DFT results

r2SCAN on r2SCAN+rVV10 geometries predicts that a surface O atom (bonded to 2 Hf, and to Hf of the adsorbate; 0.6 Å below the adsorbate-free surface's top heavy atom) beside intact adsorbed HfI4 on hydroxylated (-111) face of monoclinic-phase HfO2 bearing 2.3 terminal and 2.3 bridging OH groups per square nanometer (coverage 0.76 per nm²) (remark: at best metastable, as a reacted form is lower; a bond of the surface opens) has a Bader charge of O (ground state) of -1.25 e and a Bader charge of O (with the core hole, counting its charge) of -0.77 e.